Computed values

compound & system & theory & remark & C_Q (e²qQ/h) of ⁷¹Ga [MHz] & EFG tensor asymmetry \\
\hline
InGaZnO4 (amorphous, low density, 5.24 g/cm³) & Ga atom (neighbours O at 1.83, 1.84 and 1.85 Å; H at 1.52 Å; nearest metal Ga at 2.97 Å; 1.52 Å from the defect) at an O vacancy holding one H (charge -1; as H on metal; the missing O was bonded to 1 In, 2 Ga and 1 Zn; nearest metals Zn at 1.6 Å, In at 2.0 Å, Ga at 2.3 Å, In at 3.2 Å and Ga at 3.4 Å) & LAK on r²SCAN geometries & such values missed their lab check; a learned potential made the glass; it may ionize in a larger cell; metals trap two of the electrons, and in HSE06 such forms are almost never as stable as charge +1 & -21.5 & 0.56 \\